Simulation summary

Within r2SCAN, C at the N position (C_N) (site 3 of 3) in ordered In₀.₄Al₀.₆N (space group I-4m2, No. 119) (1 in 25) is found to have a lattice constant a of 3.253 Å, a lattice constant c of 23.34 Å, a mean distance from the doped site to its 4 nearest neighbours of 2.083 Å and a change in volume per atom of 0.544 %.